We ran r2SCAN meta-GGA on PaO5I (Pna21) and found that its ε∞ is 3.95, its lowest optical phonon frequency at Γ is 33 cm^-1, its maximum zone-center phonon frequency with LO-TO splitting is 873 cm^-1, its average frequency of the IR-active modes is 164 cm^-1 and its ε_ionic is 8.8.